DFT results

Task: estimate the PET-MAD-S 1.6 (machine-learned potential) result for Ge1 Hf2 N1 [P6_3/mmc].
Answer: formation energy -1.25 eV/atom

Task: estimate the DFT-HSE06 result for a neutral Zn vacancy (site 3 of 7) in Mg1 O8 Zn7 [Cm] (calculated in a cell of 32 atoms).
Answer: theoretical widest gap in the density of states around E_F 1.893 eV, theoretical occupied-unoccupied gap 0.312 eV, M_tot per cell 2 μB and maximum local spin moment 0.509 μB

Task: estimate the DFT-r2SCAN result for Sc2Pt4AlGe [Amm2].
Answer: unit-cell parameter a 7.172 Å, b lattice parameter 3.528 Å, c lattice constant 10.44 Å, D_calc 12.20 g/cc, mean nearest-neighbour distance 2.615 Å and minimum distance between any two atoms 2.523 Å

Task: estimate the DFT-PBEsol result for the (100) surface of HfGe2 [Cmcm] (9.5 Å film) (remark: doubtful: the cell's symmetry or starting geometry may have kept it from a lower structure).
Answer: work function 4.53 eV

Task: estimate the DFT-r2SCAN result for the (101) surface of MnAl [P4/mmm] (12.8 Å film).
Answer: work function 4.69 eV

Task: estimate the DFT-HSE06 result for a (010) film of IrGa2O6 (about 10 Å thick (on the ordered crystal's own axes), with S for the outermost O).
Answer: maximum local spin moment 0.554 μB

Task: estimate the MACE-MPA-0 (machine-learned potential) result for Ni1 Si2 Y6 [P-62m].
Answer: formation energy -0.45 eV/atom

Q: What does SOGGA give for the (110) surface of Ca1 Sr3 Zn2 [P4mm] (8.1 Å thick) (remark: doubtful)?
A: The N(E) within ~0.2 eV of E_F is 0.947 states/eV per atom.

Q: What does rVV10 give for Se on a lattice site (site 3 of 4) in I [C2] (1 out of 24)?
A: The unit-cell parameter a is 7.679 Å, the b lattice parameter is 4.476 Å, the c lattice constant is 14.73 Å, the average bond length at the dopant site (2 nearest neighbors) is 2.759 Å and the volume change per atom is -1.089 %.

Task: estimate the AM05 result for a Nb atom occupying a Si lattice site (site 2 of 2) in y-Y2Si2O7 (1 out of 8).
Answer: theoretical widest gap in the density of states around E_F 3.422 eV and theoretical occupied-unoccupied gap 0.649 eV

Task: estimate the DFT (LDA) result for the (11-20) surface of Al5 As2 P2 Sb1 [R3m] (8.0 Å thick).
Answer: ionization energy 5.30 eV

Q: What does r²SCAN+rVV10 give for a neutral Co vacancy in Co2 Hf1 P2 [P-3m1] (supercell size: 30 atoms, reference: pure elements)?
A: The formation energy is 1.08 eV.

Task: estimate the SevenNet-0 (machine-learned potential) result for the (100) surface of Co2 Nb2 Rh1 [P4/mbm] (13.5 Å thick).
Answer: γ_surf 2.02 J m⁻²

Task: estimate the DFT-r2SCAN result for the (001) surface of Ag1 Te8 V4 [F-43m] (5.4 Å thick).
Answer: N(E) within ~0.2 eV of E_F 0.657 states/eV per atom, spin polarization P close to the Fermi level 52.86 % and maximum local spin moment 1.952 μB

Task: estimate the DFT-r2SCAN result for a Ge atom occupying an As lattice site in Al2 As1 In1 P2 [P6_3mc] (1 out of 8).
Answer: substitution energy 1.38 eV

Task: estimate the DD-PBE0 result for In2 O7 Si2 [C2/m].
Answer: theoretical widest gap in the density of states around E_F 6.061 eV and theoretical occupied-unoccupied gap 6.061 eV